Relaxed structures from a DFT study of these cases:
- tetrakis(dimethylamido)hafnium adsorbed on chlorinated monoclinic HfO2(-111), with 2.3 terminal Cl and 6.9 bridging Cl per nm²
- the reaction Cl* + Hf(NMe2)4 → NMe2* + HfCl(NMe2)3 (Hf(NMe2)4 = tetrakis(dimethylamido)hafnium) on chlorinated monoclinic HfO2(-111), with 2.3 terminal Cl and 6.9 bridging Cl per nm²

They can include metastable forms and reference structures, such as a clean host or a free molecule. Learned potentials proposed many of the starting structures, and made any amorphous part.

A slab (C8Cl24H24Hf37N4O60), relaxed in r2SCAN+rVV10 with the first 42 atoms held:
157
Lattice="11.8704 0 0 -4.9449 11.0328 0 0 0 32.5" pbc="T T F"
Cl 4.512 2.11 6
Cl -1.092 5.788 6.001
Cl 5.172 9.465 6
Cl -0.351 2.509 6.469
Cl 5.913 6.187 6.468
Cl 0.31 9.863 6.469
Cl 7.944 3.608 6.684
Cl 2.34 7.286 6.684
Cl -3.265 10.963 6.684
Cl 7.888 0.628 6.99
Cl 2.283 4.305 6.99
Cl -3.322 7.982 6.99
O 10.39 0.469 8.192
Hf 9.594 2.335 8.177
O 4.785 4.146 8.191
Hf 3.989 6.012 8.177
O -0.821 7.824 8.192
Hf -1.616 9.69 8.177
Hf 3.752 2.41 8.281
Hf -1.853 6.087 8.281
Hf 4.412 9.765 8.281
O 4.139 0.48 8.472
O -1.466 4.158 8.473
O 4.799 7.835 8.473
Hf 6.124 0.074 8.667
Hf 0.519 3.752 8.666
Hf 6.784 7.429 8.666
O 1.78 2.051 8.759
O 8.045 5.728 8.76
O 2.44 9.406 8.759
Hf 0.452 0.42 8.874
Hf 6.717 4.098 8.874
Hf 1.112 7.775 8.874
O 5.896 2.092 9.122
O 0.29 5.77 9.122
O 6.556 9.447 9.122
O -0.585 2.196 9.509
O 5.68 5.873 9.509
O 0.076 9.551 9.509
O 8.383 2.891 9.671
O 2.778 6.569 9.671
O -2.828 10.246 9.671
O 3.761 2.922 10.388
O -1.845 6.599 10.388
O 4.419 10.277 10.388
O 6.624 0.19 10.748
O 1.019 3.869 10.747
O 7.284 7.544 10.747
O 0.229 0.289 10.985
O 6.495 3.967 10.985
O 0.89 7.645 10.985
Hf 5.44 2.032 11.282
Hf -0.166 5.71 11.284
Hf 6.099 9.387 11.282
O 4.193 0.41 11.449
O -1.413 4.087 11.45
O 4.851 7.764 11.451
Hf -0.273 2.315 11.623
Hf 5.993 5.992 11.622
Hf 0.387 9.671 11.625
Hf 8.528 3.477 11.668
Hf 2.923 7.155 11.667
Hf -2.682 10.834 11.666
O 9.673 1.691 11.831
O 4.067 5.369 11.828
O -1.537 9.046 11.829
Hf 8.429 0.062 11.981
Hf 2.822 3.739 11.979
Hf -2.781 7.417 11.98
O 1.755 1.821 12.291
O 8.022 5.496 12.296
O 2.412 9.176 12.297
O 7.238 1.909 12.516
O 1.633 5.586 12.518
O -3.97 9.264 12.511
O 4.495 2.841 12.883
O -1.106 6.521 12.884
O 5.155 10.195 12.883
O -0.124 2.908 13.64
O 6.145 6.582 13.64
O 0.533 10.261 13.649
O -2.359 10.943 13.748
O 8.847 3.585 13.752
O 3.237 7.265 13.751
O 7.976 0.003 14.145
O 2.371 3.677 14.143
O -3.232 7.354 14.143
Hf 1.549 1.677 14.411
Hf 7.817 5.355 14.413
Hf 2.205 9.035 14.412
O 0.207 0.059 14.494
O 6.473 3.737 14.505
O 0.869 7.411 14.512
Hf 7.733 2.024 14.572
Hf 2.128 5.698 14.573
Hf -3.476 9.379 14.564
O 9.718 1.622 14.816
O 4.113 5.301 14.8
O -1.491 8.975 14.813
Hf 4.5 3.368 14.982
Hf -1.103 7.044 14.99
Hf 5.162 10.723 14.987
O 3.462 1.628 15.127
Hf -1.347 3.438 15.143
O -2.137 5.303 15.116
Hf 4.91 7.123 15.13
O 4.118 8.986 15.117
Hf -0.697 10.797 15.15
Cl 6.641 8.818 16.236
Cl 5.985 1.472 16.269
Cl 0.384 5.148 16.274
Cl 0.338 2.166 16.593
Cl 6.577 5.849 16.607
Cl 0.978 9.52 16.612
Cl 8.583 3.26 16.81
Cl 2.992 6.937 16.814
Cl -2.648 10.602 16.798
Cl 3.772 3.696 17.274
Cl -1.832 7.335 17.292
Cl 4.462 11.018 17.293
H 4.478 0.163 18.607
H -0.822 3.581 18.749
H 5.913 8.887 18.982
H 7.681 8.952 19.12
H 3.879 1.735 19.16
H 1.552 4.16 19.301
H 10.389 2.056 19.365
C 4.129 0.726 19.489
C -0.849 2.908 19.623
H -1.433 9.114 19.644
C 6.747 9.03 19.685
N 0.474 2.471 19.995
N 2.995 0.089 20.104
H 4.987 0.786 20.177
C 1.371 3.587 20.223
N 6.647 10.308 20.349
H -1.339 3.478 20.429
H 6.712 8.189 20.397
H 4.536 10.413 20.351
C -1.656 9.757 20.507
H 2.349 3.238 20.577
Hf 1.147 0.686 20.706
H 0.979 4.283 20.981
H -2.513 9.308 21.028
C 5.385 10.443 21.049
H -0.798 9.71 21.194
H 10.278 0.365 21.584
H 5.238 9.644 21.791
N 1.243 1.014 22.721
H -0.446 2.266 22.73
H -1.968 10.918 23.085
C 0.267 1.815 23.427
C 2.231 0.471 23.626
H 0.745 2.636 23.984
H -0.307 1.222 24.156
H 2.767 1.268 24.165
H -3.167 10.851 24.387

A slab (C8Cl24H24Hf37N4O60), relaxed in r2SCAN+rVV10 with the first 42 atoms held:
157
Lattice="11.8704 0 0 -4.9449 11.0328 0 0 0 32.5" pbc="T T F"
Cl 4.512 2.11 6
Cl -1.092 5.788 6.001
Cl 5.172 9.465 6
Cl -0.351 2.509 6.469
Cl 5.913 6.187 6.468
Cl 0.31 9.863 6.469
Cl 7.944 3.608 6.684
Cl 2.34 7.286 6.684
Cl -3.265 10.963 6.684
Cl 7.888 0.628 6.99
Cl 2.283 4.305 6.99
Cl -3.322 7.982 6.99
O 10.39 0.469 8.192
Hf 9.594 2.335 8.177
O 4.785 4.146 8.191
Hf 3.989 6.012 8.177
O -0.821 7.824 8.192
Hf -1.616 9.69 8.177
Hf 3.752 2.41 8.281
Hf -1.853 6.087 8.281
Hf 4.412 9.765 8.281
O 4.139 0.48 8.472
O -1.466 4.158 8.473
O 4.799 7.835 8.473
Hf 6.124 0.074 8.667
Hf 0.519 3.752 8.666
Hf 6.784 7.429 8.666
O 1.78 2.051 8.759
O 8.045 5.728 8.76
O 2.44 9.406 8.759
Hf 0.452 0.42 8.874
Hf 6.717 4.098 8.874
Hf 1.112 7.775 8.874
O 5.896 2.092 9.122
O 0.29 5.77 9.122
O 6.556 9.447 9.122
O -0.585 2.196 9.509
O 5.68 5.873 9.509
O 0.076 9.551 9.509
O 8.383 2.891 9.671
O 2.778 6.569 9.671
O -2.828 10.246 9.671
O 3.76 2.922 10.388
O -1.846 6.6 10.388
O 4.42 10.275 10.388
O 6.624 0.19 10.748
O 1.019 3.868 10.747
O 7.283 7.546 10.747
O 0.229 0.288 10.985
O 6.495 3.967 10.986
O 0.889 7.644 10.985
Hf 5.438 2.033 11.284
Hf -0.167 5.71 11.284
Hf 6.1 9.386 11.28
O -1.414 4.087 11.448
O 4.192 0.408 11.45
O 4.852 7.765 11.451
Hf -0.273 2.315 11.62
Hf 5.992 5.994 11.625
Hf 0.386 9.67 11.624
Hf 8.527 3.478 11.666
Hf 2.922 7.155 11.668
Hf -2.683 10.832 11.668
O 9.671 1.69 11.827
O 4.067 5.369 11.831
O -1.538 9.046 11.83
Hf 8.425 0.063 11.978
Hf 2.824 3.74 11.981
Hf -2.781 7.416 11.982
O 1.756 1.819 12.292
O 8.019 5.499 12.295
O 2.414 9.174 12.296
O 7.237 1.909 12.515
O 1.634 5.587 12.516
O -3.971 9.261 12.515
O 4.497 2.842 12.884
O -1.109 6.52 12.884
O 5.155 10.195 12.883
O -0.12 2.91 13.634
O 6.139 6.584 13.646
O 0.534 10.256 13.646
O 8.843 3.586 13.748
O 3.242 7.265 13.753
O -2.361 10.939 13.752
O 7.974 0 14.139
O 2.375 3.679 14.144
O -3.234 7.357 14.149
Hf 1.548 1.679 14.408
Hf 7.814 5.356 14.411
Hf 2.206 9.032 14.414
O 0.21 0.059 14.484
O 6.472 3.737 14.509
O 0.866 7.412 14.508
Hf 7.73 2.022 14.57
Hf 2.129 5.701 14.572
Hf -3.48 9.378 14.571
O 9.716 1.621 14.8
O 4.114 5.302 14.819
O -1.497 8.976 14.822
Hf 4.5 3.369 14.992
Hf -1.104 7.045 14.994
Hf 5.164 10.723 14.969
O 3.46 1.629 15.121
Hf -1.351 3.441 15.13
O -2.14 5.306 15.114
Hf 4.913 7.125 15.148
O 4.121 8.987 15.123
Hf -0.695 10.798 15.143
Cl 5.985 1.467 16.266
Cl 0.385 5.123 16.26
Cl 6.638 8.856 16.268
Cl 0.292 2.136 16.586
Cl 6.601 5.861 16.605
Cl 0.977 9.526 16.611
Cl 8.583 3.266 16.799
Cl 2.962 6.93 16.802
Cl -2.621 10.613 16.821
Cl 9.336 0.003 17.269
Cl 3.795 3.665 17.296
Cl -1.786 7.328 17.302
H 5.365 7.672 18.448
H -0.733 3.608 18.812
H 7.785 8.264 18.877
H 7.91 1.705 19.09
H 1.485 2.345 19.092
H 6.678 0.444 19.182
H 4.123 8.567 19.333
C 5.146 8.187 19.399
H 9.74 2.99 19.705
C -1.038 3.065 19.723
N 6.08 9.253 19.666
C 7.408 1.02 19.776
N -0.427 1.76 19.819
C 7.434 8.76 19.793
H 1.457 0.855 20.043
C 1.012 1.85 19.953
H -3.742 9.576 20.009
H 5.175 7.405 20.177
Hf 10.393 0.068 20.301
N 8.353 0.156 20.438
H 6.832 1.625 20.494
H -0.763 3.709 20.574
H 7.524 8.025 20.609
H 2.011 9.65 20.843
H 1.298 2.421 20.85
C 2.741 10.292 21.361
H 3.46 9.636 21.861
H 2.197 10.84 22.146
N 6.068 10.901 22.231
H 5.885 8.812 22.314
H -0.584 1.929 22.534
C 6.09 9.659 22.972
C 11.312 0.992 23.094
H 7.07 9.488 23.444
H 0.44 0.899 23.548
H 5.341 9.649 23.78
H 10.59 1.075 23.921

A slab (C8Cl24H24Hf37N4O60), relaxed in r2SCAN+rVV10 with the first 42 atoms held:
157
Lattice="11.8704 0 0 -4.9449 11.0328 0 0 0 32.5" pbc="T T F"
Cl 4.512 2.11 6
Cl -1.092 5.788 6.001
Cl 5.172 9.465 6
Cl -0.351 2.509 6.469
Cl 5.913 6.187 6.468
Cl 0.31 9.863 6.469
Cl 7.944 3.608 6.684
Cl 2.34 7.286 6.684
Cl -3.265 10.963 6.684
Cl 7.888 0.628 6.99
Cl 2.283 4.305 6.99
Cl -3.322 7.982 6.99
O 10.39 0.469 8.192
Hf 9.594 2.335 8.177
O 4.785 4.146 8.191
Hf 3.989 6.012 8.177
O -0.821 7.824 8.192
Hf -1.616 9.69 8.177
Hf 3.752 2.41 8.281
Hf -1.853 6.087 8.281
Hf 4.412 9.765 8.281
O 4.139 0.48 8.472
O -1.466 4.158 8.473
O 4.799 7.835 8.473
Hf 6.124 0.074 8.667
Hf 0.519 3.752 8.666
Hf 6.784 7.429 8.666
O 1.78 2.051 8.759
O 8.045 5.728 8.76
O 2.44 9.406 8.759
Hf 0.452 0.42 8.874
Hf 6.717 4.098 8.874
Hf 1.112 7.775 8.874
O 5.896 2.092 9.122
O 0.29 5.77 9.122
O 6.556 9.447 9.122
O -0.585 2.196 9.509
O 5.68 5.873 9.509
O 0.076 9.551 9.509
O 8.383 2.891 9.671
O 2.778 6.569 9.671
O -2.828 10.246 9.671
O 3.76 2.921 10.388
O -1.845 6.599 10.389
O 4.42 10.276 10.387
O 6.624 0.19 10.748
O 1.019 3.868 10.747
O 7.284 7.544 10.747
O 0.229 0.289 10.985
O 6.495 3.967 10.985
O 0.889 7.644 10.985
Hf 5.439 2.033 11.282
Hf -0.167 5.71 11.285
Hf 6.099 9.386 11.282
O -1.413 4.087 11.45
O 4.192 0.409 11.45
O 4.852 7.764 11.451
Hf -0.272 2.315 11.623
Hf 5.992 5.993 11.623
Hf 0.386 9.671 11.624
Hf 8.529 3.479 11.666
Hf 2.922 7.155 11.667
Hf -2.683 10.833 11.667
O 9.672 1.691 11.83
O 4.066 5.369 11.828
O -1.538 9.046 11.83
Hf 8.428 0.062 11.979
Hf 2.823 3.739 11.981
Hf -2.78 7.416 11.982
O 1.755 1.819 12.295
O 8.021 5.498 12.296
O 2.413 9.175 12.296
O 7.239 1.911 12.514
O 1.633 5.586 12.517
O -3.972 9.262 12.514
O 4.498 2.844 12.882
O -1.108 6.519 12.886
O 5.155 10.196 12.882
O -0.123 2.906 13.642
O 6.142 6.582 13.642
O 0.533 10.257 13.646
O -2.364 10.94 13.75
O 8.849 3.589 13.751
O 3.237 7.263 13.751
O 7.975 0.003 14.141
O 2.371 3.677 14.143
O -3.233 7.356 14.147
Hf 1.546 1.676 14.414
Hf 7.814 5.357 14.413
Hf 2.202 9.033 14.412
O 0.206 0.059 14.499
O 6.476 3.741 14.506
O 0.867 7.412 14.514
Hf 7.735 2.025 14.565
Hf 2.127 5.698 14.571
Hf -3.478 9.38 14.568
O 9.718 1.623 14.811
O 4.112 5.299 14.809
O -1.495 8.976 14.817
Hf 4.501 3.367 14.986
Hf -1.106 7.045 14.996
Hf 5.157 10.723 14.983
O 3.464 1.627 15.113
Hf -1.351 3.442 15.141
O -2.143 5.307 15.125
Hf 4.909 7.122 15.134
O 4.116 8.984 15.114
Hf -0.696 10.797 15.145
Cl 6.635 8.823 16.243
Cl 5.989 1.474 16.251
Cl 0.384 5.138 16.264
Cl 0.313 2.155 16.604
Cl 6.579 5.849 16.609
Cl 0.979 9.53 16.612
Cl 8.595 3.256 16.818
Cl 2.988 6.933 16.815
Cl -2.631 10.615 16.809
Cl 3.768 3.655 17.28
Cl -1.803 7.344 17.303
Cl 4.426 11.015 17.282
H 4.983 0.833 18.704
H -0.109 3.858 18.842
H 7.668 8.828 18.825
H 6.793 10.37 18.925
H -0.863 10.476 19.347
H 1.557 3.924 19.44
H 10.333 1.92 19.495
C 7.234 9.564 19.519
C 4.59 0.37 19.623
C 0.529 3.687 19.723
H 4.744 3.051 19.895
H 6.414 9.056 20.054
H 5.464 0.111 20.242
N 0.427 2.327 20.191
N 3.688 1.261 20.31
C 10.919 1.935 20.426
N -3.631 10.073 20.418
H 0.202 4.409 20.487
H -2.484 8.298 20.476
C 4.347 2.477 20.744
H 10.865 0.922 20.849
Hf 1.767 0.967 20.898
H 10.412 2.611 21.132
C -2.986 9.004 21.155
H 3.646 3.127 21.282
H 5.184 2.263 21.426
H -3.702 8.43 21.761
H -2.226 9.401 21.836
N 1.845 1.171 22.929
H 3.748 0.293 23.083
H -0.005 2.142 23.151
C 2.956 0.69 23.724
C 0.822 1.767 23.76
H 3.397 1.497 24.33
H 1.216 2.616 24.341
H -2.293 10.926 24.419
H 0.407 1.047 24.482

A slab (C8Cl24H24Hf37N4O60), relaxed in r2SCAN+rVV10 with the first 42 atoms held:
157
Lattice="11.8704 0 0 -4.9449 11.0328 0 0 0 32.5" pbc="T T F"
Cl 4.512 2.11 6
Cl -1.092 5.788 6.001
Cl 5.172 9.465 6
Cl -0.351 2.509 6.469
Cl 5.913 6.187 6.468
Cl 0.31 9.863 6.469
Cl 7.944 3.608 6.684
Cl 2.34 7.286 6.684
Cl -3.265 10.963 6.684
Cl 7.888 0.628 6.99
Cl 2.283 4.305 6.99
Cl -3.322 7.982 6.99
O 10.39 0.469 8.192
Hf 9.594 2.335 8.177
O 4.785 4.146 8.191
Hf 3.989 6.012 8.177
O -0.821 7.824 8.192
Hf -1.616 9.69 8.177
Hf 3.752 2.41 8.281
Hf -1.853 6.087 8.281
Hf 4.412 9.765 8.281
O 4.139 0.48 8.472
O -1.466 4.158 8.473
O 4.799 7.835 8.473
Hf 6.124 0.074 8.667
Hf 0.519 3.752 8.666
Hf 6.784 7.429 8.666
O 1.78 2.051 8.759
O 8.045 5.728 8.76
O 2.44 9.406 8.759
Hf 0.452 0.42 8.874
Hf 6.717 4.098 8.874
Hf 1.112 7.775 8.874
O 5.896 2.092 9.122
O 0.29 5.77 9.122
O 6.556 9.447 9.122
O -0.585 2.196 9.509
O 5.68 5.873 9.509
O 0.076 9.551 9.509
O 8.383 2.891 9.671
O 2.778 6.569 9.671
O -2.828 10.246 9.671
O 3.761 2.921 10.387
O -1.846 6.6 10.389
O 4.42 10.276 10.388
O 6.624 0.191 10.747
O 1.019 3.869 10.746
O 7.284 7.544 10.747
O 0.229 0.288 10.985
O 6.495 3.967 10.985
O 0.89 7.645 10.985
Hf 5.44 2.031 11.281
Hf -0.168 5.711 11.284
Hf 6.099 9.387 11.284
O -1.414 4.087 11.449
O 4.192 0.41 11.451
O 4.852 7.764 11.451
Hf -0.273 2.315 11.621
Hf 5.992 5.993 11.623
Hf 0.387 9.671 11.624
Hf 8.528 3.478 11.667
Hf 2.923 7.155 11.667
Hf -2.683 10.831 11.668
O 9.672 1.692 11.829
O 4.067 5.368 11.83
O -1.538 9.046 11.829
Hf 8.431 0.062 11.982
Hf 2.82 3.741 11.977
Hf -2.782 7.418 11.982
O 1.755 1.819 12.291
O 8.02 5.498 12.296
O 2.416 9.175 12.294
O 7.238 1.908 12.516
O 1.633 5.588 12.515
O -3.972 9.262 12.517
O 4.498 2.846 12.882
O -1.109 6.52 12.885
O 5.156 10.196 12.884
O -0.124 2.905 13.638
O 6.142 6.583 13.644
O 0.534 10.259 13.643
O -2.366 10.938 13.75
O 8.848 3.587 13.751
O 3.242 7.261 13.751
O 7.975 0.002 14.148
O 2.372 3.679 14.136
O -3.233 7.357 14.148
Hf 1.546 1.676 14.408
Hf 7.815 5.357 14.412
Hf 2.208 9.033 14.408
O 0.206 0.054 14.506
O 6.476 3.74 14.499
O 0.869 7.413 14.509
Hf 7.732 2.024 14.571
Hf 2.128 5.699 14.571
Hf -3.477 9.378 14.575
O 9.716 1.621 14.812
O 4.112 5.298 14.82
O -1.492 8.978 14.817
Hf 4.501 3.364 14.971
Hf -1.104 7.047 14.994
Hf 5.161 10.724 14.995
O 3.461 1.628 15.107
Hf -1.352 3.443 15.136
O -2.143 5.307 15.123
Hf 4.913 7.12 15.139
O 4.123 8.984 15.119
Hf -0.694 10.801 15.144
Cl 5.974 1.488 16.256
Cl 0.382 5.144 16.262
Cl 6.648 8.815 16.269
Cl 0.326 2.169 16.589
Cl 6.576 5.834 16.609
Cl 0.993 9.535 16.595
Cl 8.594 3.253 16.817
Cl 2.983 6.938 16.815
Cl -2.626 10.618 16.81
Cl 3.731 3.653 17.274
Cl -1.799 7.346 17.299
Cl 4.467 11.025 17.299
H 6.637 0.277 18.713
H 0.26 3.77 18.892
H -0.384 9.891 18.961
H 0.039 1.286 19.232
H 6.605 1.927 19.349
H 3.634 5.581 19.352
H 5.365 5.919 19.389
C 6.258 0.906 19.531
N 4.813 0.862 19.631
H 1.659 4.594 19.587
C 0.961 3.764 19.742
C -0.609 10.538 19.819
N 1.661 2.505 19.86
C 4.525 5.517 19.978
H -1.694 10.521 19.957
C 0.742 1.408 20.07
H 1.282 0.465 20.186
Hf 3.668 2.443 20.27
H 6.75 0.54 20.449
N 4.773 4.161 20.399
H 0.366 3.992 20.641
H 6.854 4.401 20.714
H -0.158 10.067 20.706
H 4.384 6.192 20.838
H 0.136 1.554 20.978
C 5.945 4.087 21.25
H 6.114 3.064 21.603
H 5.848 4.726 22.141
N 3.516 1.829 22.211
H 5.332 0.778 22.284
H 1.682 2.803 22.536
C 4.534 1.116 22.948
C 2.451 2.262 23.092
H 4.12 0.227 23.45
H 1.965 1.407 23.588
H 4.991 1.741 23.732
H 2.821 2.927 23.888

A slab (C8Cl24H24Hf37N4O60), relaxed in r2SCAN+rVV10 with the first 42 atoms held:
157
Lattice="11.8704 0 0 -4.9449 11.0328 0 0 0 32.5" pbc="T T F"
Cl 4.512 2.11 6
Cl -1.092 5.788 6.001
Cl 5.172 9.465 6
Cl -0.351 2.509 6.469
Cl 5.913 6.187 6.468
Cl 0.31 9.863 6.469
Cl 7.944 3.608 6.684
Cl 2.34 7.286 6.684
Cl -3.265 10.963 6.684
Cl 7.888 0.628 6.99
Cl 2.283 4.305 6.99
Cl -3.322 7.982 6.99
O 10.39 0.469 8.192
Hf 9.594 2.335 8.177
O 4.785 4.146 8.191
Hf 3.989 6.012 8.177
O -0.821 7.824 8.192
Hf -1.616 9.69 8.177
Hf 3.752 2.41 8.281
Hf -1.853 6.087 8.281
Hf 4.412 9.765 8.281
O 4.139 0.48 8.472
O -1.466 4.158 8.473
O 4.799 7.835 8.473
Hf 6.124 0.074 8.667
Hf 0.519 3.752 8.666
Hf 6.784 7.429 8.666
O 1.78 2.051 8.759
O 8.045 5.728 8.76
O 2.44 9.406 8.759
Hf 0.452 0.42 8.874
Hf 6.717 4.098 8.874
Hf 1.112 7.775 8.874
O 5.896 2.092 9.122
O 0.29 5.77 9.122
O 6.556 9.447 9.122
O -0.585 2.196 9.509
O 5.68 5.873 9.509
O 0.076 9.551 9.509
O 8.383 2.891 9.671
O 2.778 6.569 9.671
O -2.828 10.246 9.671
O 3.76 2.921 10.389
O -1.846 6.598 10.388
O 4.42 10.276 10.388
O 6.624 0.19 10.748
O 1.019 3.868 10.747
O 7.283 7.545 10.747
O 0.229 0.289 10.985
O 6.494 3.966 10.985
O 0.89 7.644 10.986
Hf 5.438 2.032 11.284
Hf -0.167 5.71 11.283
Hf 6.099 9.387 11.284
O 4.192 0.409 11.45
O -1.413 4.086 11.452
O 4.851 7.764 11.451
Hf -0.273 2.315 11.623
Hf 5.992 5.992 11.621
Hf 0.386 9.671 11.624
Hf 8.528 3.477 11.666
Hf 2.922 7.154 11.667
Hf -2.683 10.833 11.667
O 9.673 1.691 11.831
O 4.067 5.368 11.828
O -1.538 9.047 11.827
Hf 8.429 0.061 11.981
Hf 2.823 3.738 11.982
Hf -2.782 7.418 11.98
O 1.754 1.82 12.296
O 8.021 5.496 12.294
O 2.413 9.175 12.297
O 7.238 1.909 12.515
O 1.633 5.584 12.519
O -3.971 9.265 12.514
O 4.494 2.838 12.887
O -1.108 6.522 12.881
O 5.157 10.196 12.884
O -0.124 2.902 13.645
O 6.144 6.582 13.638
O 0.536 10.263 13.646
O -2.364 10.945 13.75
O 8.847 3.584 13.75
O 3.237 7.263 13.75
O 7.977 0.002 14.145
O 2.37 3.676 14.148
O -3.236 7.355 14.141
Hf 1.547 1.675 14.414
Hf 7.813 5.355 14.409
Hf 2.203 9.034 14.412
O 0.205 0.058 14.507
O 6.473 3.736 14.505
O 0.869 7.411 14.509
Hf 7.733 2.023 14.567
Hf 2.127 5.698 14.573
Hf -3.478 9.377 14.572
O 9.716 1.622 14.819
O 4.112 5.299 14.801
O -1.491 8.977 14.796
Hf 4.5 3.368 14.991
Hf -1.107 7.047 14.987
Hf 5.158 10.723 14.991
O 3.459 1.628 15.136
Hf -1.353 3.443 15.139
O -2.14 5.305 15.109
Hf 4.911 7.122 15.13
O 4.118 8.984 15.114
Hf -0.697 10.797 15.145
Cl 5.995 1.467 16.26
Cl 0.376 5.149 16.27
Cl 6.637 8.815 16.256
Cl 0.319 2.168 16.612
Cl 6.575 5.841 16.602
Cl 0.963 9.511 16.612
Cl 8.594 3.263 16.817
Cl 2.993 6.937 16.811
Cl -2.642 10.589 16.795
Cl 3.779 3.688 17.285
Cl -1.86 7.349 17.267
Cl 4.447 11.01 17.296
H 4.119 1.016 18.35
H 0.918 6.595 18.774
H 7.49 7.552 18.976
H -3.823 9.23 19.002
H 0.418 11.028 19.105
C 4.489 0.619 19.31
H 1.871 1.099 19.337
H 2.032 8.822 19.444
C 7.72 8.403 19.636
H -0.527 6.108 19.671
C 0.434 6.616 19.761
H 4.824 1.496 19.886
N -1.479 10.905 19.996
H 6.778 8.702 20.125
N 0.248 7.967 20.23
C 2.302 0.694 20.266
H 1.073 6.037 20.445
C 1.504 8.672 20.398
N -3.128 8.062 20.6
H 1.516 0.111 20.757
Hf -1.356 9.039 20.841
H 1.338 9.666 20.839
H 2.542 1.551 20.913
H 8.135 6.054 20.885
H 2.185 8.136 21.074
C 8.321 6.974 21.46
H 7.391 7.217 21.996
H -2.783 6.755 22.207
N -1.1 9.187 22.858
H -2.723 10.52 22.998
H 0.534 7.896 23.091
C -1.972 10.043 23.635
C -0.116 8.535 23.691
H -1.417 10.845 24.144
H 0.518 9.263 24.221
H -2.513 9.476 24.408
H -0.59 7.905 24.46

A slab (C8Cl24H24Hf37N4O60), relaxed in r2SCAN+rVV10 with the first 42 atoms held:
157
Lattice="11.8704 0 0 -4.9449 11.0328 0 0 0 32.5" pbc="T T F"
Cl 4.512 2.11 6
Cl -1.092 5.788 6.001
Cl 5.172 9.465 6
Cl -0.351 2.509 6.469
Cl 5.913 6.187 6.468
Cl 0.31 9.863 6.469
Cl 7.944 3.608 6.684
Cl 2.34 7.286 6.684
Cl -3.265 10.963 6.684
Cl 7.888 0.628 6.99
Cl 2.283 4.305 6.99
Cl -3.322 7.982 6.99
O 10.39 0.469 8.192
Hf 9.594 2.335 8.177
O 4.785 4.146 8.191
Hf 3.989 6.012 8.177
O -0.821 7.824 8.192
Hf -1.616 9.69 8.177
Hf 3.752 2.41 8.281
Hf -1.853 6.087 8.281
Hf 4.412 9.765 8.281
O 4.139 0.48 8.472
O -1.466 4.158 8.473
O 4.799 7.835 8.473
Hf 6.124 0.074 8.667
Hf 0.519 3.752 8.666
Hf 6.784 7.429 8.666
O 1.78 2.051 8.759
O 8.045 5.728 8.76
O 2.44 9.406 8.759
Hf 0.452 0.42 8.874
Hf 6.717 4.098 8.874
Hf 1.112 7.775 8.874
O 5.896 2.092 9.122
O 0.29 5.77 9.122
O 6.556 9.447 9.122
O -0.585 2.196 9.509
O 5.68 5.873 9.509
O 0.076 9.551 9.509
O 8.383 2.891 9.671
O 2.778 6.569 9.671
O -2.828 10.246 9.671
O 3.76 2.921 10.388
O -1.845 6.6 10.388
O 4.42 10.277 10.388
O 6.624 0.19 10.747
O 1.019 3.868 10.747
O 7.283 7.546 10.747
O 0.229 0.289 10.985
O 6.494 3.965 10.985
O 0.89 7.645 10.986
Hf 5.441 2.03 11.28
Hf -0.168 5.711 11.284
Hf 6.099 9.387 11.283
O 4.192 0.409 11.449
O -1.413 4.086 11.45
O 4.85 7.764 11.448
Hf -0.274 2.315 11.624
Hf 5.992 5.993 11.621
Hf 0.386 9.672 11.626
Hf 8.528 3.477 11.667
Hf 2.922 7.155 11.667
Hf -2.683 10.833 11.668
O 9.673 1.691 11.83
O 4.066 5.367 11.828
O -1.538 9.047 11.831
Hf 8.43 0.061 11.981
Hf 2.82 3.74 11.978
Hf -2.781 7.418 11.98
O 1.754 1.819 12.296
O 8.022 5.498 12.29
O 2.413 9.177 12.297
O 7.24 1.907 12.513
O 1.632 5.587 12.516
O -3.97 9.266 12.513
O 4.493 2.836 12.883
O -1.108 6.519 12.884
O 5.156 10.195 12.883
O -0.124 2.903 13.645
O 6.143 6.588 13.635
O 0.532 10.263 13.649
O 8.851 3.586 13.75
O 3.238 7.264 13.75
O -2.361 10.945 13.753
O 7.977 0.002 14.148
O 2.37 3.677 14.141
O -3.231 7.358 14.143
Hf 1.546 1.677 14.413
Hf 7.813 5.359 14.407
Hf 2.207 9.034 14.413
O 0.206 0.057 14.505
O 6.476 3.736 14.48
O 0.867 7.415 14.512
Hf 7.733 2.024 14.569
Hf 2.125 5.7 14.571
Hf -3.477 9.379 14.569
O 9.716 1.621 14.818
O 4.111 5.296 14.8
O -1.492 8.98 14.821
Hf 4.507 3.366 14.964
Hf -1.106 7.048 14.994
Hf 5.16 10.722 14.993
O 3.457 1.633 15.138
Hf -1.356 3.445 15.14
O -2.146 5.308 15.123
Hf 4.912 7.118 15.134
O 4.122 8.984 15.119
Hf -0.692 10.803 15.153
Cl 5.985 1.499 16.263
Cl 0.38 5.141 16.264
Cl 6.647 8.801 16.256
Cl 0.314 2.167 16.608
Cl 6.566 5.816 16.58
Cl 0.995 9.539 16.61
Cl 8.59 3.255 16.819
Cl 2.983 6.931 16.81
Cl -2.655 10.601 16.8
Cl 3.778 3.703 17.276
Cl -1.8 7.343 17.3
Cl 4.478 11.009 17.3
H 4.556 0.456 18.344
H 5.921 7.309 18.85
H 7.055 0.782 18.921
H 7.928 5.792 19.02
H 1.828 2.988 19.128
H 1.112 4.6 19.228
C 4.393 0.927 19.329
H 3.395 1.377 19.297
N 5.403 1.901 19.648
H 4.413 6.789 19.62
C 5.501 6.766 19.713
C 6.702 1.292 19.829
C 1.636 3.82 19.808
N 5.983 5.405 19.781
C 7.427 5.352 19.893
H 7.772 4.318 19.985
H 4.364 0.102 20.06
H 7.45 2.044 20.093
Hf 4.83 3.784 20.249
N 2.857 4.319 20.388
H 6.688 0.542 20.635
H 0.932 3.47 20.579
H 5.782 7.347 20.606
H 7.785 5.899 20.78
H 2.081 6.229 20.877
C 2.58 5.369 21.351
H 3.503 5.739 21.808
N 5.443 3.635 22.191
H 1.93 5.018 22.167
H 4.962 1.592 22.318
H 6.005 5.639 22.455
C 5.287 2.416 22.958
C 5.873 4.725 23.037
H 6.233 2.116 23.435
H 6.832 4.499 23.529
H 4.543 2.53 23.762
H 5.147 4.936 23.839
